Computed values

Task: estimate the rigid-ion Morse (force field) result for TiSnBa2O6 (space group P4/mmm) (biaxially strained by +3% in the (110) plane).
Answer: strain energy 16.92 meV/atom and ⟨σ_∥⟩ (tension positive) 6.407 GPa

Task: estimate the r²SCAN result for rock-salt VN (space group Fm-3m) (remark: without LO-TO splitting).
Answer: top zone-centre optical mode 379 cm^-1

Task: estimate the PBE+D3(BJ) result for ordered W0.5Mo0.5S2 (space group P-6m2) (uniaxial [1-100] strain of -1%) (remark: without LO-TO splitting).
Answer: top zone-centre optical mode 469 cm^-1

Q: What does PET-OMat-S (machine-learned potential) give for Ni3Ag3Sn2 (space group Pm) (-1.6% uniaxial strain along [100])?
A: The mean atomic volume is 16 Å³/atom.

Q: What does GGA-PBE give for CdMoCs2F6 (space group Fm-3m)?
A: The mean atomic volume is 25 Å³/atom.

Q: What does PET-OMat-S+D3(BJ) (machine-learned potential) give for monoclinic NbAlO4 (uniaxial [100] strain of +1%)?
A: The strain energy is 0.829 meV/atom and the uniaxial normal stress (compression negative) is 2.174 GPa.

Task: estimate the r2SCAN+rVV10 result for Ga2NBr (space group P-6m2).
Answer: theoretical E_gap 0.7 eV

Q: What does optB88-vdW give for PtSnSe4 (space group C2/m)?
A: The mean atomic volume is 25 Å³/atom.

Q: What does PET-MAD-S 1.6 (machine-learned potential) give for BeCdSSe (space group Pmm2) (remark: without LO-TO splitting)?
A: The top zone-centre optical mode is 525 cm^-1.

Task: estimate the GGA-PBE result for Y4PSe3 (space group Pm-3m).
Answer: crystal density 5.472 g/cc, mean nearest-neighbour (NN) spacing 2.870 Å, cell parameter a 5.741 Å and mean Se-site bond distance (CN = 6) 2.870 Å

Task: estimate the r²SCAN result for Pd2Si (space group P63/mmc) (pressure: 6 GPa).
Answer: cell parameter a 4.143 Å, unit-cell edge length c 5.534 Å, crystal density 9.726 g/cc, mean nearest-neighbour (NN) spacing 2.516 Å and average distance from the Pd site to its first coordination shell 2.719 Å
In the lab, Pd2Si (P-62m) at ambient pressure shows a density of 9.6 g/cm³.

Q: What does GGA-PBEsol give for Pb3La5Br (space group P63/mcm)?
A: The compression modulus is 55 GPa.

Q: What does GGA-PBE give for Ca2SrF6 (space group I4/mmm) (biaxially strained by -1% in the (001) plane) (remark: without LO-TO splitting)?
A: The top zone-centre optical mode is 397 cm^-1.

Task: estimate the PBE+D3(BJ) result for SnPtS4 (space group P3m1) (remark: doubtful).
Answer: hole conductivity effective mass (directional harmonic mean) 1.325 mₑ

Q: What does PET-OMAD-S+D3(BJ) (machine-learned potential) give for ordered GaTe0.5Se0.5 (space group P-6m2) (P-6m2 atomic arrangement with 35% mixed pairs)?
A: The mean atomic volume is 25 Å³/atom.

Task: estimate the PBE+D3(BJ) result for PtTaSe4 (space group P2/m).
Answer: cell parameter a 5.740 Å, lattice parameter b 3.628 Å, unit-cell edge length c 6.253 Å, crystal density 8.824 g/cc, mean nearest-neighbour (NN) spacing 2.556 Å and interaxial angle β in the conventional cell 90.49 °

Q: What does GGA-PBE give for CdAu2Pt4Li (space group Pmmm) (biaxially strained by +1.2% in the (001) plane)?
A: The mean atomic volume is 17 Å³/atom.

Q: What does PBE+D3(BJ) give for GaSbSe2Te (space group R3m)?
A: The crystal density is 6.242 g/cc, the mean nearest-neighbour (NN) spacing is 2.736 Å, the cell parameter a is 3.972 Å, the unit-cell edge length c is 27.87 Å and the mean Ga-site bond distance (CN = 6) is 2.768 Å.

Task: estimate the GGA-PBE result for LiReO4 (space group Fd-3m).
Answer: ΔE_f -1.9 eV/atom
In the lab, LiReO4 (phase not stated) shows a formation enthalpy of -1060.4 kJ/mol (298.15 K).

Task: estimate the PET-OMat-S (machine-learned potential) result for Pb5Ge7 (space group C2) (remark: doubtful: it relaxed to a cell whose proportions differ from the given one's by over 8%; without LO-TO splitting).
Answer: top zone-centre optical mode 198 cm^-1

Q: What does GFN1-xTB (tight binding) give for AlGa2In2N5 (space group C2221)?
A: The mean atomic volume is 14 Å³/atom.

Q: What does HSE06@PBE give for a sheet of HfSSe?
A: The ionization potential (IP) is 6.3 eV.

Task: estimate the GGA-PBE result for Mo7Ti (space group P2/m) (+3.6% shear deformation between [100] and [010]).
Answer: mean nearest-neighbour (NN) spacing 2.705 Å, minimum distance from Mo to its nearest neighbors 2.701 Å and longest Mo–neighbour distance in the first coordination sphere 2.771 Å

Task: estimate the GGA-PBE result for ordered In0.5Al0.5N (space group P-6m2) (constrained to the ScAlN2 lattice).
Answer: mean nearest-neighbour (NN) spacing 2.045 Å and mean In-site bond distance (CN = 5) 2.102 Å

Q: What does HSE06@PBE give for a two-dimensional structure of BiSbSeTe2 (uniaxially strained in-plane by +3.2%, normal to a shortest lattice vector, remaining dimensions unchanged)?
A: The theoretical E_gap is 0.9 eV.

Task: estimate the GGA-PBE result for TiGeO4 (space group Cmmm) (constrained to the SnGeO4 lattice).
Answer: modulus of rigidity (Hill average) 90.09 GPa, modulus of elasticity (Hill average) 217.9 GPa, VRH Poisson's ratio 0.209, polycrystalline longitudinal sound velocity 7.371 km/s and transverse acoustic velocity v_T in polycrystalline form 4.469 km/s

Task: estimate the MACE-MPA-0 (machine-learned potential) result for Ni3Sb2PBr (space group C2).
Answer: mean atomic volume 19 Å³/atom

Q: What does r²SCAN give for Ti3Mo3Co7 (space group R3m) (+0.75% biaxial strain in the (11-20) plane)?
A: The ε_zz (z normal to the (11-20) plane) is -0.535 %.

Task: estimate the PET-OMat-S (machine-learned potential) result for SnZnY (space group Imma).
Answer: ΔE_f -0.4 eV/atom

Q: What does PET-OMat-S+D3(BJ) (machine-learned potential) give for AlGa2In3P6 (space group P3m1)?
A: The elastic modulus C44 is 31.06 GPa, the VRH Poisson's ratio is 0.281, the empirically estimated Vickers hardness is 5.557 GPa, the polycrystalline longitudinal sound velocity is 5.351 km/s, the transverse acoustic velocity v_T in polycrystalline form is 2.952 km/s and the Debye temperature (elastic) is 345.2 K.

Q: What does PET-MAD-S 1.6 (machine-learned potential) give for Pd2Cd (space group Fd-3m)?
A: The mean atomic volume is 17 Å³/atom.

Q: What does GGA-PBEsol give for cubic perovskite NiKF3?
A: The theoretical E_gap is 1.3 eV.
Experimentally, NiKF3 (Pm-3m) has a band gap of 6.2 eV (cubic perovskite, approximate value).